First-principles data

AgScS2 (R3m, #160) by AM05 -> computed largest Eg near the Fermi energy 1.178 eV, computed energy gap between occupied and unoccupied states 1.178 eV
In2Ga3AlN6 (Cm, #8), neutral interstitial N, supercell of 24 atoms by PBEsol -> total magnetic moment per cell 1.008 μB, largest local spin magnetic moment μ_spin 0.411 μB